[DFT (r2SCAN)] SrHfO3 in Cmcm, -1.5% biaxial strain in the (001) plane: lowest zone-center optical phonon frequency (negative if imaginary) = 65.46 cm^-1, direction-averaged optical dielectric constant = 4.059, direction-averaged n(0) = 2.015
[rVV10] monoclinic bismuth bromide BiBr3 in C2/m, no. 12: lowest zone-center optical phonon frequency (negative if imaginary) = 33.34 cm^-1